Calculated properties

Se at the O position (Se_O) in monoclinic hafnium(IV) oxide (space group P2₁/c) (on the O site with 3 Hf neighbours at a mean 2.08 Å, net spin 0 μB at charge +6 and 1 μB at charge +5, in a metastable form at charge +5) was studied in r²SCAN (remark: it has rearranged away from the named sites; one charge is never the lowest (negative U); an unsure charge correction; this method missed its lab check), where its charge-state transition level (+6/+5) referenced to the VBM equals 0.86 eV and its charge-state transition level (+6/+5) under the CBM equals 3.73 eV.